Calculations on an ordered monolayer of the thiol C6HF5S (R-SH → RS* + H*, R = pentafluorophenyl, H* on a surface anion) on bare anatase TiO2(101) (2.58 molecules per nm², 1 per cell) with rev-vdW-DF2 (remark: not checked against measurements) yield a reaction energy per molecule relative to the uncoated surface and gas-phase molecules (negative = favorable) of -1.05 eV and a reaction energy per unit area relative to the uncoated surface and gas-phase molecules (negative = favorable) of -2.7 eV/nm².
Calculations on an ordered monolayer of C6H6O (R-OH → RO* + ½ H2, R = phenyl) on clean Al(111) (packing density 4.15 molecules/nm², 2 per supercell) with BEEF-vdW on rev-vdW-DF2 geometries (remark: not checked against measurements; a thicker slab binds a little more weakly) yield a reaction energy per molecule relative to the uncoated surface and gas-phase molecules (negative = favorable) of -1.21 eV.
With rev-vdW-DF2, we obtain for an ordered monolayer of the carboxylic acid C12H24O2 (R-COOH → RCOO* + H*, R = undecyl, H* on a surface anion) on uncoated AlN(10-10) substrate (packing density 4.32 molecules/nm², 2 per supercell) (remark: not checked against measurements) a reaction energy per molecule relative to the uncoated surface and gas-phase molecules (negative = favorable) of -4.77 eV and a reaction energy per unit area relative to the uncoated surface and gas-phase molecules (negative = favorable) of -20.6 eV/nm².
With rev-vdW-DF2, we obtain for an ordered monolayer of the phosphonic acid C12H11O3P (R-PO(OH)2 → RPO3H* + H*, R = biphenyl-4-yl, H* on a surface anion) on adsorbate-free rutile-type SnO2(110) (packing density 3.11 molecules/nm², 2 per supercell) (remark: not checked against measurements; sensitive to the slab's thickness; a proton has passed between the heads, so the equation gives their average form) a reaction energy per molecule relative to the uncoated surface and gas-phase molecules (negative = favorable) of -3.81 eV and a reaction energy per unit area relative to the uncoated surface and gas-phase molecules (negative = favorable) of -11.9 eV/nm².
With r2SCAN+rVV10 on rev-vdW-DF2 geometries, we obtain for an ordered monolayer of the amine C4H11N (R-NH2 → RNH2*, R = butyl) on bare tetragonal SrTiO3(001), SrO-ended (4.95 molecules per nm², 3 per cell) (remark: not checked against measurements) a reaction energy per molecule relative to the uncoated surface and gas-phase molecules (negative = favorable) of -1.07 eV.
Calculations on an ordered monolayer of the amine C18H39N (R-NH2 → RNH2*, R = octadecyl) on clean Rh(111) (packing density 5.36 molecules/nm², 1 per supercell) with BEEF-vdW on rev-vdW-DF2 geometries (remark: not checked against measurements) yield a reaction energy per molecule relative to the uncoated surface and gas-phase molecules (negative = favorable) of -1.86 eV and a Φ_bare of 5.37 eV.
Calculations on an ordered monolayer of the phosphonic acid C6H2F5O3P (R-PO(OH)2 → RPO3H* + H*, R = pentafluorophenyl, H* on a surface anion) on bare α-Al2O3(0001) (2.56 molecules per nm², 1 per cell) with optB88-vdW on rev-vdW-DF2 geometries (remark: not checked against measurements; protons moved, so the layer isn't quite the equation's product; includes a rearrangement of the surface) yield a reaction energy per molecule relative to the uncoated surface and gas-phase molecules (negative = favorable) of -4.96 eV.
With r2SCAN+rVV10 on rev-vdW-DF2 geometries, we obtain for an ordered monolayer of the carboxylic acid C19H38O2 (R-COOH → RCOO* + H*, R = octadecyl, H* on a surface anion) on unpassivated (0001) face of hexagonal La2O3 (packing density 2.99 molecules/nm², 2 per supercell) (remark: not checked against measurements; includes a rearrangement of the surface) a reaction energy per molecule relative to the uncoated surface and gas-phase molecules (negative = favorable) of -3.52 eV.
Calculations on an ordered monolayer of the aminosilane C14H16F17NSi (O-H* + R-SiMe2(NMe2) → O-SiMe2R* + HNMe2, R = 1H,1H,2H,2H-perfluorodecyl) on fully OH-capped 4H-SiC(0001) surface, one OH per topmost Si (packing density 3.05 molecules/nm², 1 per supercell) with r2SCAN+rVV10 on rev-vdW-DF2 geometries (remark: not checked against measurements; on the hexagonally stacked one of this polytype's two terraces; the reference surface relaxed to a lower form) yield a reaction energy per molecule relative to the uncoated surface and gas-phase molecules (negative = favorable) of -0.99 eV.
With rev-vdW-DF2, we obtain for an ordered monolayer of the carboxylic acid C12H22O2 (R-COOH → RCOO* + ½ H2, R = undec-10-enyl) on clean Pt(111) (packing density 5 molecules/nm², 1 per supercell) (remark: not checked against measurements) a reaction energy per molecule relative to the uncoated surface and gas-phase molecules (negative = favorable) of -1.05 eV, a reaction energy per unit area relative to the uncoated surface and gas-phase molecules (negative = favorable) of -5.3 eV/nm² and a Φ_bare of 5.98 eV.
With r2SCAN+rVV10 on rev-vdW-DF2 geometries, we obtain for an ordered monolayer of the phosphonic acid C12H27O3P (R-PO(OH)2 → RPO3H* + ½ H2, R = dodecyl) on clean β-Mo2N-structure W2N(001), tetragonal phase (packing density 3.64 molecules/nm², 2 per supercell) (remark: not checked against measurements; the uncoated surface has a lower, rebuilt form) a reaction energy per molecule relative to the uncoated surface and gas-phase molecules (negative = favorable) of -4.74 eV.
With BEEF-vdW on rev-vdW-DF2 geometries, we obtain for an ordered monolayer of the carboxylic acid C13H10O2 (R-COOH → RCOO* + H*, R = biphenyl-4-yl, H* on a surface anion) on bare monoclinic ZrO2(-111) (4.51 molecules per nm², 2 per cell) (remark: not checked against measurements) a reaction energy per molecule relative to the uncoated surface and gas-phase molecules (negative = favorable) of -2.01 eV.
Calculations on an ordered monolayer of the phosphonic acid C6H7O3P (R-PO(OH)2 → RPO3* + H2, R = phenyl) on clean Ta(110) (packing density 5.21 molecules/nm², 2 per supercell) with BEEF-vdW on rev-vdW-DF2 geometries (remark: not checked against measurements) yield a reaction energy per molecule relative to the uncoated surface and gas-phase molecules (negative = favorable) of -3.19 eV and a Φ_bare of 5.01 eV.
With r2SCAN+rVV10 on rev-vdW-DF2 geometries, we obtain for an ordered monolayer of the phosphonic acid C6H7O3P (R-PO(OH)2 → RPO3H* + H*, R = phenyl, H* on a surface anion) on uncoated MgO(100) substrate (packing density 3.25 molecules/nm², 2 per supercell) (remark: not checked against measurements) a reaction energy per molecule relative to the uncoated surface and gas-phase molecules (negative = favorable) of -2.79 eV.
With BEEF-vdW on rev-vdW-DF2 geometries, we obtain for an ordered monolayer of the phosphonic acid C11H23O3P (R-PO(OH)2 → RPO3H* + H*, R = undec-10-enyl, H* on a surface anion) on clean wurtzite ZnO(10-10) (packing density 3.98 molecules/nm², 2 per supercell) (remark: not checked against measurements; a proton has passed between the heads, so the equation gives their average form) a reaction energy per molecule relative to the uncoated surface and gas-phase molecules (negative = favorable) of -3.12 eV.